Simulation summary

crystal  space group  case  method  result
ε-TiH2  #139  2.5 GPa  r2SCAN meta-GGA  density of states within about 0.2 eV of the Fermi level 0.316 states/eV per atom; mean Fermi velocity 2.894 10⁵ m/s; Drude plasma energy (mean over directions) 3.300 eV; Drude plasma energy (in the basal plane) 3.229 eV; Drude plasma energy (along c) 3.438 eV; resistivity times mean free path, ρλ (mean over directions) 15.86 10⁻¹⁶ Ω m²
ordered Ta0.5Nb0.5C  #123  -  DFT (PBEsol)  density of states within about 0.2 eV of the Fermi level 0.332 states/eV per atom; mean Fermi velocity 8.660 10⁵ m/s; shear modulus (Hill average) 209.2 GPa; Young's modulus (Hill average) 519.0 GPa; elastic constant C11 593.7 GPa; elastic constant C12 253.0 GPa
Ru2P  #225  -  r2SCAN meta-GGA  density of states within about 0.2 eV of the Fermi level 1.231 states/eV per atom; mean Fermi velocity 4.877 10⁵ m/s
B2 MgAu  Pm-3m  -  r2SCAN meta-GGA  density of states within about 0.2 eV of the Fermi level 0.259 states/eV per atom; mean Fermi velocity 13.64 10⁵ m/s; Drude plasma energy (mean over directions) 8.985 eV; resistivity times mean free path, ρλ (mean over directions) 8.854 10⁻¹⁶ Ω m²
A15 Nb3In  -  -  DFT (PBE)  density of states within about 0.2 eV of the Fermi level 1.611 states/eV per atom
A15 Nb3Sn  -  -  DFT (PBEsol)  density of states within about 0.2 eV of the Fermi level 1.423 states/eV per atom
LaB6  #221  -  r²SCAN+rVV10  density of states within about 0.2 eV of the Fermi level 0.121 states/eV per atom
TaMoC2  #187  -  r2SCAN meta-GGA  density of states within about 0.2 eV of the Fermi level 0.491 states/eV per atom; mean Fermi velocity 3.774 10⁵ m/s; shear modulus (Hill average) 190.2 GPa; Young's modulus (Hill average) 479.0 GPa; elastic constant C11 569.1 GPa; elastic constant C12 216.9 GPa